crystal & space group & case & theory & remark & result \\
\hline
YSc2InN4 & I-4m2 & -2% biaxial strain in the (001) plane & DFT-PBE & doubtful & hole effective mass (harmonic mean over directions) 0.368 m_0 \\
ordered Cd$_{0.5}$Hg$_{0.5}$S$_{0.5}$Te$_{0.5}$ & P3m1, #156 & - & Stillinger-Weber (force field) & - & mean atomic volume 29.1 Å³/atom \\
ordered CdIn$_{0.5}$Al$_{1.5}$O$_4$ & Cm, #8 & biaxial ε$_∥$ = +1.5%, (001) plane & DFT-PBE & - & m$_e$* 0.26 m_0 \\
ZrSiC$_2$ & R3m, #160 & - & DFT (LDA) & - & hole effective mass (harmonic mean over directions) 0.726 m_0 \\